According to HSE06, a nickel dopant on a zinc site (Ni_Zn) in wurtzite zinc oxide (charge +1, spin 3/2, about C3v symmetry, nucleus: Zn with 4 O at 1.95 to 2.03 Å, 3.25 Å from the atom with the most spin, mean of 6 alike) (remark: the isotropic part lacks core polarization) has a ⁶⁷Zn HFC tensor eigenvalue of least magnitude of -0.41 MHz, an intermediate-magnitude principal value of the ⁶⁷Zn hyperfine tensor of -0.89 MHz and a largest-magnitude principal value of the ⁶⁷Zn hyperfine tensor of -1.35 MHz.